Simulation summary

Calculations on the Ar–Pd pair (neutral atoms, isolated) (zero of energy at infinitely separated atoms, lowest electronic state obtained) with scalar-relativistic LDA (remark: not checked against measurements) yield an E$_{int}$ at R = 0.6 Å of 853.8 eV, an E$_{int}$ at R = 0.7 Å of 512.3 eV, an E$_{int}$ at R = 0.8 Å of 301.0 eV, an E$_{int}$ at R = 0.9 Å of 179.8 eV, an E$_{int}$ at R = 1 Å of 110.7 eV and an E$_{int}$ at R = 1.1 Å of 69.92 eV.
Calculations on an O atom (bonded to 1 In, 1 Ga and 1 Zn; 3.00 Å from the defect) at an O vacancy holding one H (charge +1; as H on metal; the missing O was bonded to 1 Ga and 2 Zn; nearest metals Zn at 1.7 Å, Zn at 1.8 Å, Ga at 2.6 Å, Zn at 3.1 Å and Ga at 3.2 Å) in amorphous multicomponent oxide with In, Ga and Zn cations in a mole ratio of 1:1:2 with r²SCAN (remark: not checked against measurements; a learned potential made the glass; without the cell's charged background, about 0.2 eV higher per unit of positive charge; with the core hole its sign may differ) yield an initial-state O 1s core-level shift (CLS) from the mean O binding energy in the defect-free film of -0.38 eV and an initial-state chemical shift of the O 1s XPS binding energy from the same atom's defect-free value of 0.10 eV.
With transition-state theory on HSE06-D3(BJ)//r2SCAN+rVV10, we obtain for Mo(CO)6 adsorbed on a full inhibitor layer of butanoic acid (bound by nPrCOOH + OH* → C4H7O2* + H2O; 3.4 per nm²) on amorphous SiO2 with 4.1 OH per nm² (1.45 nm² cell) (remark: not checked against measurements; one patch of a glass that a learned potential made; the slab has a lower form; with estimated vibrations) an activation energy of non-dissociative desorption at 250 °C (Arrhenius) of 0.47 eV, a log10 k$_{des}$ (k$_{des}$ in s⁻¹) for desorption of the intact molecule at 150 °C of 10.8, a log10 k$_{des}$ (k$_{des}$ in s⁻¹) for desorption of the intact molecule at 250 °C of 11.9 and a log10 k$_{des}$ (k$_{des}$ in s⁻¹) for desorption of the intact molecule at 350 °C of 12.6.
With RPBE on rescaled r2SCAN geometries, we obtain for a neutral vacancy on the Pt sublattice (V$_\text{Pt}$) in cubic PtAl$_2$ (space group Fm-3m) (referenced to elemental Pt) (remark: not checked against measurements) a formation energy of 3.51 eV.
Calculations on a lattice vacancy (V$_\text{W}$) in cubic W (space group Im-3m) with GGA-PBEsol (remark: this method missed its lab check) yield a change in defect formation energy at -1.5% volumetric strain under hydrostatic deformation of -183 meV, a change in defect formation energy at +1.5% volumetric strain under hydrostatic deformation of 163 meV, a change in defect formation energy at -2% biaxial strain in the (110) plane of -358 meV, a change in defect formation energy at +2% biaxial strain in the (110) plane of 185 meV, a formation energy change ΔE$_{form}$ (uniaxial stress ∥ [100], -1% strain) of -61 meV and a formation energy change ΔE$_{form}$ (uniaxial stress ∥ [100], +1% strain) of 43 meV.
With a collision-limit estimate on r2SCAN-D4//PBE0-D3(BJ), we obtain for the gas-phase reaction SiCl3(OiPr) → SiCl3 + OiPr (remark: not checked against measurements) an upper-bound log10 k(p→∞) at 200 °C, with k in s⁻¹ of -31.2, an upper-bound log10 k(p→∞) at 300 °C, with k in s⁻¹ of -22.3 and an upper-bound log10 k(p→∞) at 400 °C, with k in s⁻¹ of -16.0.
Calculations on the band of the rock of SiH2 bonded to C and Si (mixed with the motion of the slab's own bonds; one mode per cell) at the reacting site after the step SiH3CH3(g) → SiH2CH3* + H* (at the two atoms of one dimer (bare Si and bare Si)) on silicon (001) (clean, 2x1 reconstruction) (2.4 nm² supercell) with r2SCAN+rVV10 (remark: the product may have lower forms) yield a band position (harmonic approximation) of 450 cm-1.
With r2SCAN + T-matrix and Boltzmann transport, we obtain for O on the As site (O$_\text{As}$) in zinc blende AlAs (space group F-43m) (defect charge -1, O in a relaxed off-site position, scattering by free carriers excluded, 1e20 defects per cm³) (remark: this method missed its lab check on dopants that give free carriers; the defect's scattering is probably a little low) an average defect scattering rate of 0.5 THz phonons from the force-constant difference alone of 0.058 ns⁻¹, an average defect scattering rate of 1 THz phonons from the force-constant difference alone of 1.1 ns⁻¹, an average defect scattering rate of 1.5 THz phonons from the force-constant difference alone of 8.1 ns⁻¹, an average defect scattering rate of 2 THz phonons from the force-constant difference alone of 41 ns⁻¹, an average defect scattering rate of 3 THz phonons from the force-constant difference alone of 79 ns⁻¹ and an average defect scattering rate of 4 THz phonons from the force-constant difference alone of 110 ns⁻¹.
With ωB97M-V//r2SCAN+rVV10, we obtain for the reaction Hf(hfac)3* + F* + Hhfac(g) → Hf(hfac)4* + HF(g) at a top Hf atom (originally bonded to 6 F) on HfF$_4$(100) (surface unit cell of 1.52 nm²) (remark: not checked against measurements; a state may be metastable; crowded by its periodic images) a reaction energy of the ligand uptake step of 1.81 eV.
Calculations on an extra Cu atom in amorphous SiO2 (charge +1, mean over cells) with RPA on r2SCAN's orbitals (remark: not checked against measurements; a learned potential made the glass; from 1 of 4 cells) yield a shift relative to r2SCAN in the migration barrier over 10 Å from the lowest site of -0.09 eV.
Calculations on a Hf atom (bonded to 5 O at 1.91 to 2.16 Å; 1.8 Å into the amorphous HfO2 from the SiO2/HfO2 interface nearest the channel's lower face) in a stack of HfO2/SiO2 on Si(110) with r2SCAN ΔSCF on HSE06 geometries (remark: atoms' shifts narrowly missed their lab check; one small model of the interface; a final state kept from drawing electrons into an empty level; the frozen core made Hf's shifts 21% too large in test molecules) yield a Hf 4f core-level shift with respect to the mean binding energy in the a-HfO$_2$ interior of 0.77 eV.
With r2SCAN on r2SCAN+rVV10 geometries, we obtain for a C atom (in C5H7O2; bonded to H and 2 C) of reacted acetylacetone (enol) (split into C5H7O2 (on Mo) and H (on Mo)) on 0.5 ML O(3-fold hollow)/Mo(110)-(2×1) (surface coverage 0.89 nm⁻²) (remark: other products may be lower) a net Bader charge of the carbon atom in the ground state of 0.00 e, a C Bader charge (core-hole state, incl. hole charge) of -1.27 e and a number of electrons gained by the adsorbate on core-hole formation from Bader analysis, which overestimates the charge transfer of 0.85.
Calculations on the gas-phase dissociation MoCl(PMe3)2 → MoCl(PMe3) + PMe3 with r2SCAN-D4//ωB97X-D3(BJ) (remark: not checked against measurements) yield a bond dissociation energy at 0 K of 0.93 eV.
Calculations on the intrinsic-type stacking fault on the (111) plane of cubic SiC (space group F-43m) (free-electron density of 2×10²⁰ /cm³) with HSE06 on r2SCAN geometries (remark: not checked against measurements) yield a fault energy per unit area of 16.6 mJ/m².
With transition-state theory on optB88-vdW//r2SCAN+rVV10, we obtain for the reaction O-H* + HfCp2Cl2 → O-Hf(C5H5)2Cl* + HCl (HfCp2Cl2 = dichlorobis(cyclopentadienyl)hafnium) at a full inhibitor layer of (dimethylamino)trimethylsilane (bound by SiMe3(NMe2) + H* → SiC3H9* + C2H7N; 2.5 per nm²) on a-HfO$_2$ (6.7 OH/nm²) (10 Pa gas pressure, 1.19 nm² cell) (remark: not checked against measurements; one patch of a glass that a learned potential made; with estimated vibrations) an Arrhenius activation energy for reaction from the adsorbed state (250 °C) of 1.79 eV, a decadic logarithm of the rate coefficient in s⁻¹ for reaction out of the adsorbed state at 250 °C of -3.8 and a base-10 logarithm of the reactive sticking coefficient, 250 °C of -15.5.
Calculations on the [Ru(C$_2$H$_3$N$_3$)(OH)(H$_2$O)$_4$]2+ cation in aqueous media (octahedral, doublet, ligand bound by 1 ring N, protonated at ring N; ligand, in any protonation state: 1,2,4-triazole) with B3LYP-D4/C-PCM with no outer waters yield a ruthenium–ring nitrogen bond length of 2.029 angstrom, a d(Ru–OH) of 1.914 angstrom, a shortest ruthenium–water bond length of 2.068 angstrom and a longest Ru–OH2 bond length of 2.143 angstrom.
With r2SCAN+rVV10, we obtain for initially bare Cu(111), after adsorbing 27.3 O per nm² (0.66 nm² cell) (remark: a rebuilt layer, which a real surface needn't reach) a number of broken back bonds per cell of 77.
With transition-state theory on rev-vdW-DF2//r2SCAN+rVV10, we obtain for the reaction PCl3 → PCl2* + Cl* (opening one of the surface's Si-Ge bonds) on Si$_{0.5}$Ge$_{0.5}$(100)-(2×1) with the dangling bond of each dimer atom saturated by one H (10 Pa gas pressure, 1.22 nm² cell) (remark: this method missed its lab check on sticking probabilities; a lower path may exist; one random arrangement of the alloy; with estimated vibrations) a log10 of net reaction events per site per second at 150 °C, disregarding competing reactions of -12.6, a log10 of net reaction events per site per second at 250 °C, disregarding competing reactions of -10.2, a log10 of net reaction events per site per second at 350 °C, disregarding competing reactions of -8.6 and a log10 of net reaction events per site per second at 450 °C, disregarding competing reactions of -7.6.
Calculations on a Zn atom (bonded to 3 O; to 4 O without the defect; 3.18 Å from the defect) at interstitial H (charge -1; as a hydroxyl; nearest metals Ga at 2.5 Å, Ga at 2.6 Å, Ga at 2.6 Å, Ga at 2.7 Å and Ga at 2.8 Å) in a-Ga-Zn-O (cation ratio Ga:Zn = 5:1) with r²SCAN (remark: not checked against measurements; a learned potential made the glass; metals trap two of the electrons, and in HSE06 such forms are almost never as stable as charge +1; without the cell's charged background, about 0.2 eV higher per unit of positive charge; with the core hole its sign may differ) yield an initial-state Zn 1s core-level shift (CLS) from the mean Zn binding energy in the defect-free film of 0.55 eV and an initial-state chemical shift of the Zn 1s XPS binding energy from the same atom's defect-free value of 0.61 eV.
Calculations on As on the N site (As$_\text{N}$) in beta-Si$_3$N$_4$ (charge -3, spin 1/2, on the N site with 3 Si at a mean 1.74 Å, about C1 symmetry, nucleus: Si with 4 N at 1.71 to 1.75 Å, 3.44 Å from the atom with the most spin) with DD-PBE0 on HSE06 geometries (remark: this charge is never the stable one; the isotropic part lacks core polarization) yield a ²⁹Si a$_{iso}$ of -12.4 MHz and a ²⁹Si anisotropic hyperfine parameter b (with A∥ = a + 2b) of -1.18 MHz.
Calculations on a Zn atom (neighbours O at 1.88, 1.91 and 1.96 Å; H at 1.57 Å; nearest metal Ga at 2.86 Å; 1.57 Å from the defect) at interstitial H (charge 0; as H on metal; nearest metals Zn at 1.6 Å, Ga at 3.5 Å, Ga at 4.1 Å, Ga at 4.2 Å and In at 4.4 Å) in amorphous InGaZnO4 of low density (4.75 g/cm³) with LAK on r2SCAN geometries (remark: a learned potential made the glass; this form is never the stable one in HSE06) yield a s-orbital spin population in the atom's PAW sphere of -0.014 electrons, a p-electron spin moment of the atom within its PAW sphere of 0.020 electrons and a net spin of d character in the atom's projector augmented-wave sphere of 0.153 electrons.
With r2SCAN with a full core hole, we obtain for an O atom (neighbours In at 2.08 Å (which has 5 O), In at 2.09 Å (6 O), In at 2.21 Å (5 O); 3.61 Å from the defect) at an O vacancy (charge 0; the missing O was bonded to 3 In; nearest metals In at 1.9 Å, In at 2.4 Å, In at 3.1 Å, In at 3.7 Å and In at 3.8 Å) in amorphous In2O3 (1 eV broadening, energy scale calibrated to ZnO's measured peak) (remark: such values missed their lab check; a learned potential made the glass; the structure isn't a minimum in HSE06; it may ionize in a larger cell; includes a lasting rearrangement of the glass) an E$_{onset}$ (O K-edge, σ = 0.25 Mb) of 531.16 eV, a center of gravity of the O K-edge absorption from 528 to 548 eV of 538.22 eV, an O K-edge NEXAFS peak position (1st of 3) of 532.8 eV, an absorption peak position E$_{peak}$ at the O K edge (peak 2 of 3) of 536.9 eV and an energy of the 3rd of 3 peaks in the O K-edge XAS spectrum of 540.2 eV.
Calculations on pseudomorphic Nb/Rh(111) with RPBE (remark: the same calculation in r2SCAN+rVV10 missed its lab check on wetting) yield a layer 1 addition energy per atom, relative to the equilibrium bulk metal (negative: wets) of 0.13 eV, a ΔE$_f$ (ML 2) per atom vs. unstrained bulk metal of 0.22 eV, a ΔE$_f$ (ML 3) per atom vs. unstrained bulk metal of 0.42 eV, a change in surface energy on adding the first monolayer, relative to the bulk metal of 0.34 J m-2, an average energy per atom to desorb the whole first monolayer as free atoms of 6.25 eV and an energy of the substrate-capped first monolayer relative to the uncapped overlayer, per film atom of -0.90 eV.
With r2SCAN+rVV10//rev-vdW-DF2, we obtain for Zr(CH3) adsorbed on Si-terminated ZrSi2(021) (axes c < a < b) (remark: the same calculation in rev-vdW-DF2 missed its lab check) a formation energy (reference species: Zr(s), CH$_4$(g), H$_2$(g)) of -0.45 eV.